DFT results

When a Cu_Si center (10-fold site) in orthorhombic pentatantalum trisilicide in Fmmm (site fraction 1/12) is calculated with PBEsol, the substitution energy is 1.55 eV.

When a Zr_Ta center in tetragonal TaNi2Al5 in I4/mmm (site fraction 1/5) is calculated with r2SCAN+rVV10+SOC, the substitution energy is -1.10 eV.